Computed values

LAK predicts that Cd8Se3Te5 (Pm) (Pm order with 33% unlike pairs) (remark: doubtful: it includes the strain energy of another functional's geometry) has an energy relative to the Pm order with 46% unlike pairs of -0.769 meV/atom.
r2SCAN+D3(BJ)-ATM predicts that Cd1 Mg2 Te4 Zn1 (Cm, No. 8) (remark: doubtful: it includes the strain energy of another functional's geometry) has an energy relative to the Pm order with 46% unlike pairs of -0.641 meV/atom.